Calculated properties

* diffusion of the pair of substitutional Si and a vacancy on Ni sites along the coincidence interface of NiAl(110) with Si-terminated 3C-SiC(111), 10:14 heterointerface supercell, azimuthal angle 10.9°, misfit strain of 1.4% and -0.6% accommodated in SiC: RPBE (remark: the same calculation in r2SCAN missed its lab check; an idealized interface; a path might leave an antisite behind) migration barrier E_m, [001] direction 2.97 eV, migration barrier E_m, [11̄0] direction 2.84 eV
* cubic scandium oxide (No. 206), interstitial tin (Snᵢ) diffusion, path: the lowest for long-range travel, charge +4: r2SCAN (remark: not checked against measurements) E_mig 2.51 eV
* diffusion of the Si vacancy along the coincidence interface of Si-terminated NiSi2(111) with Ta-terminated WC-type TaN(0001), 7:12 heterointerface supercell, azimuthal angle 10.9°, misfit strain of -1% and -1% accommodated in TaN: PBEsol (remark: the same calculation in r2SCAN missed its lab check; an idealized interface) migration barrier E_m, [1̄01] direction 1.19 eV, migration barrier E_m, [12̄1] direction 1.19 eV, migration barrier along the easiest direction, referenced to bulk -0.06 eV, migration barrier in the easiest direction minus the bulk's, plus the segregation energy -0.02 eV
* diffusion of the pair of substitutional Cu and a vacancy on Rh sites along the Σ3 (111)[1-10] symmetric tilt grain boundary in CsCl-type RhAl: RPBE (remark: not checked against measurements; a path might leave an antisite behind) migration barrier E_m, [11̄0] direction 1.84 eV, migration barrier E_m, [112̄] direction 1.84 eV, migration barrier along the easiest direction, referenced to bulk -1.27 eV, migration barrier in the easiest direction minus the bulk's, plus the segregation energy -2.16 eV
* wurtzite beryllium oxide (No. 186), interstitial gold (Auᵢ) diffusion, path: the lowest for long-range travel within one plane, charge +1: r2SCAN (remark: not checked against measurements) E_mig 1.19 eV
* niobium carbide (No. 225), interstitial germanium (Geᵢ) diffusion: PBEsol on r2SCAN geometries (remark: not checked against measurements; the ideal crystal is unstable in this method) migration energy for three-dimensional diffusion 3.73 eV, dissolution energy of Ge at the rate-limiting saddle point (reference: bulk germanium) 11.22 eV, energy cost of the true interstitial over the most stable form, where it replaces a host atom on its site 1.33 eV, interstitial migration energy E_m along a path that never takes a substitutional site 2.40 eV
* Ta₂AlC (No. 194), interstitial silver (Agᵢ) diffusion: HSE06 on r2SCAN geometries (remark: not checked against measurements; a hybrid on so coarse a k-mesh is unreliable in a metal) migration energy in the (001) plane 0.38 eV
* diffusion of the interstitial H along the Σ3 (111)[1-10] symmetric tilt grain boundary in rock-salt TiN: RPBE (remark: not checked against measurements) migration barrier E_m, [11̄0] direction 1.29 eV, migration barrier E_m, [112̄] direction 1.29 eV, migration barrier along the easiest direction, referenced to bulk 0.92 eV, migration barrier in the easiest direction minus the bulk's, plus the segregation energy -0.34 eV
* TaC (Fm-3m), Be migration by the vacancy mechanism, on C's site, paired with a vacancy of C: PBEsol on r2SCAN geometries (remark: not checked against measurements; activation energies built on it missed their lab check) migration energy for three-dimensional diffusion 2.71 eV, energy of the highest solute–vacancy exchange transition state above the lowest-energy solute–vacancy pair 2.65 eV
* diffusion of the pair of substitutional S and a vacancy on Si sites along the (113) twin boundary in C54 TiSi2, with a the shortest axis and c the longest: r2SCAN (remark: not checked against measurements) migration barrier E_m, [11̄0] direction 1.34 eV, E_a for in-plane migration perpendicular to [11̄0] 1.51 eV, migration barrier along the easiest direction, referenced to bulk 0.44 eV, migration barrier in the easiest direction minus the bulk's, plus the segregation energy -1.40 eV
* Ni2Si (Pnma), Hf migration by the vacancy mechanism, on Ni's site, paired with a vacancy of Ni, axes b < a < c: RPBE on r2SCAN geometries (remark: not checked against measurements; activation energies built on it missed their lab check) activation energy for migration in the [100] direction 1.75 eV, upper bound on E_m for in-plane migration in (001) 1.80 eV, upper bound on the 3D migration barrier 2.05 eV, energy of the highest solute–vacancy exchange transition state above the lowest-energy solute–vacancy pair 1.80 eV
* interstitial O atom diffusing along the (111) twin boundary of MnP-prototype NiSi: r2SCAN (remark: not checked against measurements) migration barrier E_m, [11̄0] direction 2.08 eV, E_a for in-plane migration perpendicular to [11̄0] 2.08 eV
* diffusion of the pair of substitutional Nb and a vacancy on Ni sites along the Σ3 (112)[11̄0] symmetric tilt grain boundary in CsCl-type NiAl: r2SCAN (remark: not checked against measurements; a path might leave an antisite behind; a lower path may exist) migration barrier E_m, [111̄] direction 3.12 eV
* vanadium aluminum carbide (No. 194), interstitial iron (Feᵢ) diffusion: RPBE on r2SCAN geometries (remark: not checked against measurements) migration energy in the (001) plane 0.24 eV, upper bound on the 3D migration barrier 4.26 eV, dissolution energy of Fe at the rate-limiting saddle point (reference: bulk iron) 3.05 eV
* cobalt disilicide (No. 225), scandium diffusion via vacancies, initial configuration Sc on Co site plus V(Co), ground-state pair has Sc shifted to the Si site: RPBE on r2SCAN geometries (remark: not checked against measurements; activation energies built on it missed their lab check) migration energy for three-dimensional diffusion 2.10 eV, energy of the highest solute–vacancy exchange transition state above the lowest-energy solute–vacancy pair 2.10 eV
* iridium oxide (No. 136), interstitial vanadium diffusion: PBEsol on r2SCAN geometries (remark: not checked against measurements) activation energy for migration in the [001] direction 0.20 eV, migration energy for three-dimensional diffusion 1.51 eV, dissolution energy of V at the rate-limiting saddle point (reference: bulk vanadium) 0.32 eV
* Ti₂AlC (No. 194), iridium diffusion via vacancies, occupying the Al lattice site, associated with a missing Al atom: PBEsol on r2SCAN geometries (remark: not checked against measurements; activation energies built on it missed their lab check) migration energy in the (001) plane 0.97 eV, energy of the highest solute–vacancy exchange transition state above the lowest-energy solute–vacancy pair 0.51 eV
* ruthenium aluminide (No. 221), zirconium diffusion via vacancies, initial configuration Zr on Ru site plus V(Ru), ground-state pair has Zr shifted to the Al site: r2SCAN (remark: not checked against measurements; an upper bound; activation energies built on it missed their lab check) migration energy for three-dimensional diffusion 2.52 eV, energy of the highest solute–vacancy exchange transition state above the lowest-energy solute–vacancy pair 1.69 eV
* vanadium nitride (No. 187), gallium diffusion via vacancies, occupying the N lattice site, associated with a missing N atom: PBEsol on r2SCAN geometries (remark: not checked against measurements; a structure wasn't relaxed in its final electronic state; an upper bound; activation energies built on it missed their lab check) migration energy in the (001) plane 3.16 eV, upper bound on the 3D migration barrier 4.50 eV, energy of the highest solute–vacancy exchange transition state above the lowest-energy solute–vacancy pair 1.08 eV
* diffusion of the pair of substitutional Ag and a vacancy on Al sites along the Σ5 (310)[001] symmetric tilt grain boundary in L12 Al3Sc: PBEsol (remark: not checked against measurements) migration barrier E_m, [001] direction 1.15 eV, migration barrier E_m, [13̄0] direction 2.45 eV, migration barrier along the easiest direction, referenced to bulk 0.01 eV, migration barrier in the easiest direction minus the bulk's, plus the segregation energy -1.48 eV
* hafnium nitride (No. 225), interstitial antimony (Sbᵢ) diffusion: r2SCAN (remark: not checked against measurements) migration energy for three-dimensional diffusion 3.69 eV, dissolution energy of Sb at the rate-limiting saddle point (reference: bulk antimony) 16.27 eV, energy cost of the true interstitial over the most stable form, where it replaces a host atom on its site 3.42 eV, interstitial migration energy E_m along a path that never takes a substitutional site 0.44 eV
* trinickel silicide (No. 221), interstitial platinum (Ptᵢ) diffusion: RPBE on r2SCAN geometries (remark: not checked against measurements) migration energy for three-dimensional diffusion 1.22 eV, dissolution energy of Pt at the rate-limiting saddle point (reference: bulk platinum) 4.33 eV
* Ta5N6 (P63/mcm), Si migration by the interstitial mechanism: r2SCAN (remark: not checked against measurements; the ideal crystal is unstable in this method; a lower path may be missing; may be a little too low, as the path may rely on the cell's periodic images) migration energy in the (001) plane 3.12 eV, upper bound on the 3D migration barrier 8.34 eV, dissolution energy of Si at the rate-limiting saddle point (reference: bulk silicon) 6.20 eV
* tantalum nitride (No. 189), cobalt diffusion via vacancies, occupying the Ta lattice site, associated with a missing Ta atom: PBEsol on r2SCAN geometries (remark: not checked against measurements; a lower path may be missing; activation energies built on it missed their lab check) activation energy for migration in the [001] direction 3.62 eV, energy of the highest solute–vacancy exchange transition state above the lowest-energy solute–vacancy pair 1.10 eV
* iridium monosilicide (No. 62), interstitial ruthenium (Ruᵢ) diffusion, short axis b, intermediate axis a, long axis c: r2SCAN (remark: not checked against measurements) activation energy for migration in the [010] direction 1.88 eV, migration energy for three-dimensional diffusion 2.56 eV, dissolution energy of Ru at the rate-limiting saddle point (reference: bulk ruthenium) 4.18 eV
* diffusion of the interstitial N in bulk C11b WSi2: PBEsol (remark: not checked against measurements) E_mig 0.86 eV
* trimolybdenum silicide (No. 223), germanium diffusion via vacancies, occupying the Mo lattice site, associated with a missing Mo atom: optB86b-vdW on r2SCAN geometries (remark: not checked against measurements; an upper bound; activation energies built on it missed their lab check) migration energy for three-dimensional diffusion 2.13 eV, energy of the highest solute–vacancy exchange transition state above the lowest-energy solute–vacancy pair 0.73 eV
* tantalum diboride (No. 191), silver diffusion via vacancies, occupying the Ta lattice site, associated with a missing Ta atom: RPBE on r2SCAN geometries (remark: not checked against measurements; an upper bound; activation energies built on it missed their lab check) migration energy in the (001) plane 5.45 eV, upper bound on the 3D migration barrier 7.50 eV, energy of the highest solute–vacancy exchange transition state above the lowest-energy solute–vacancy pair 0.27 eV
* TiTaN2 (I41/amd), Bi migration by the vacancy mechanism, an ordered alloy, on N's site, paired with a vacancy of N: PBEsol on r2SCAN geometries (remark: not checked against measurements; activation energies built on it missed their lab check) activation energy for migration in the [010] direction 2.78 eV, upper bound on the 3D migration barrier 2.90 eV, energy of the highest solute–vacancy exchange transition state above the lowest-energy solute–vacancy pair 1.59 eV
* molybdenum monocarbide (No. 187), interstitial silver (Agᵢ) diffusion: RPBE on r2SCAN geometries (remark: not checked against measurements) migration energy in the (001) plane 1.77 eV, migration energy for three-dimensional diffusion 3.14 eV, dissolution energy of Ag at the rate-limiting saddle point (reference: bulk silver) 13.02 eV, energy cost of the true interstitial over the most stable form, where it replaces a host atom on its site 1.20 eV, interstitial migration energy E_m along a path that never takes a substitutional site 3.29 eV
* tungsten (No. 223), niobium diffusion via vacancies, occupying the W lattice site, associated with a missing W atom: PBEsol on r2SCAN geometries (remark: not checked against measurements) activation energy for migration in the [100] direction 3.04 eV, upper bound on the 3D migration barrier 3.24 eV, energy of the highest solute–vacancy exchange transition state above the lowest-energy solute–vacancy pair 0.88 eV, solute–vacancy binding energy (positive = attractive) 0.13 eV
* Ni vacancy on Al-terminated D513 Ni2Al3(10-11), most stable bulk-truncated termination: RPBE (remark: the same calculation in r2SCAN missed its lab check on pure metals' adatoms; a lower path may exist) barrier height for migration crosswise to [010] 1.77 eV, E_f + E_m, diffusion ⊥ [010], stoichiometric, 300 °C 2.09 eV